Computed values

Pt(001) on B2O3(01−11) (trigonal boria structure) | r²SCAN+rVV10 (remark: this method failed a lab check: a work of adhesion's change between two substrates) | interfacial cleavage energy: 0.43 J/m² | adhesion work (no more than twice the surface energy of the metal): 0.43 J/m² | Young's contact angle: 146 °
Pnma NiGe(101) on Fm-3m VH2(111) | r²SCAN+rVV10 | work of separation (WoS): 2.28 J/m² | minimum interfacial distance: 1.60 Å | work function of NiGe minus that of VH2: 0.19 eV
CdSnP2(100)/CdGeAs2(100), lattice match 3 | r²SCAN+rVV10 | interfacial separation energy per unit area: 1.67 J/m² | minimum distance across the interface: 2.34 Å | interface dipole energy: 0.02 eV
Ho(10-11)/SrZrN2(10-14) | r²SCAN+rVV10 (remark: this method failed a lab check: work of separation) | work of separation (WoS): 1.90 J/m²
AlAs(110)/Ca3VN3(001) | r²SCAN+rVV10 | work of separation (WoS): 1.39 J/m² | minimum interfacial distance: 1.85 Å | interface dipole potential: 1.78 eV
Te(10-10)/PbO(100) | r²SCAN+rVV10 | work of separation (WoS): 0.30 J/m² | minimum interfacial distance: 3.62 Å | interface dipole potential: 0.24 eV
BaSb2O6(11-20)/SrAgP(10-12) | r²SCAN+rVV10 | work of separation (WoS): 1.58 J/m² | minimum interfacial distance: 1.64 Å | interface dipole potential: 1.33 eV
WO3(001) (monoclinic tungsten trioxide type) covered by Al(001) | r²SCAN+rVV10 (remark: this method failed its lab check) | interfacial cleavage energy: 1.45 J/m² | adhesion work (no more than twice the surface energy of the metal): 1.45 J/m² | Young's contact angle: 78 °